DFT results

## UPbO4 (space group Pbcm), S substituting for O (2-fold site), 3.12% S
DFT-PBEsol results
calculated largest spacing between adjacent energy levels near the Fermi level: 1.369 eV
calculated energy gap between occupied and unoccupied states: 1.369 eV

## Ca5Ge3O11 (space group P-1), Ga_Ge (site 2 of 3), 1 out of 6
DD-r²SCANH results
remark: doubtful
calculated largest spacing between adjacent energy levels near the Fermi level: 4.364 eV

## Sb2SSeTe, Pb_Sb (site 4 of 6) in a sheet, 1 out of 18
optB86b-vdW results
remark: doubtful: the cells may differ in a second way, such as a distortion that only some of them made, so their differences needn't come from the stated change
calculated largest spacing between adjacent energy levels near the Fermi level: 0.748 eV

## MgHfTi2O7 (space group C2), neutral O vacancy (site 3 of 4), 33-atom cell
DD-RSH-CAM results
remark: doubtful
calculated largest spacing between adjacent energy levels near the Fermi level: 3.998 eV